Computed values

According to SevenNet-0 (machine-learned potential), the (010) face of Al6NiCoRu4 [Cmmm, orthorhombic] (6.2 Å film) has a surface energy of 2.15 J/m².

According to PBE, the (100) face of Mo3TiCN [Imm2, orthorhombic] (4.3 Å film) has a surface energy of 2.03 J/m².